tetragonal Sr2CrNpO6 (#87) was studied in r2SCAN+U, where its conduction-band effective mass equals 14.00 m_e. Within r²SCAN, hexagonal CoRh3 (#187) is found to have a Co 3d PDOS at E_F (states/eV/Co atom) of 0.75 and a Rh 4d PDOS at E_F (states/eV/Rh atom) of 1.15. Within r²SCAN, monoclinic Sr3In4Ge2 (#12) is found to have an enthalpy of formation of -0.57 eV per atom. rhombohedral BaLa2Rh9 (#166) was studied in r²SCAN, where its average Ba Bader charge equals 1.18 e, its average La Bader charge equals 1.44 e and its average Rh Bader charge equals -0.45 e. Within r²SCAN, rhombohedral CaAu4Ga2Al (#166) is found to have a real part of the dielectric constant at a wavelength of 633 nm of -8.7 and an imaginary dielectric function ε_2(633 nm) of 23. tetragonal Tl3Cr2Cl7 (#139) was studied in r2SCAN+U+rVV10, where its normalized first moment of the occupied Cl 3p projected density of states about E_F equals -4.35 eV. monoclinic POF (#4) was studied in r2SCAN+rVV10, where its energy separation between the two highest valence bands equals 2.40 eV. cubic Mg6MnS8 (#225) was studied in r²SCAN, where its K/G equals 1.48, its longitudinal speed of sound equals 6.98 km s⁻¹, its sound velocity v_T (shear mode) equals 4.16 km s⁻¹, its mean sound velocity v_m equals 4.61 km s⁻¹, its Θ_D equals 520 K and its minimum lattice thermal conductivity κ_min equals 1.2 W m-1 K-1.